First-principles data

Zr4CoGa3 [Pmm2] | LDA | DOS within ~0.2 eV of E_F 0.722 states/eV per atom
trigonal VNb2S3Se3 [#156] | r2SCAN-L | DOS within ~0.2 eV of E_F 0.624 states/eV per atom | DOS spin polarization near E_F 29.96 % | largest atomic spin magnetic moment 1.236 μB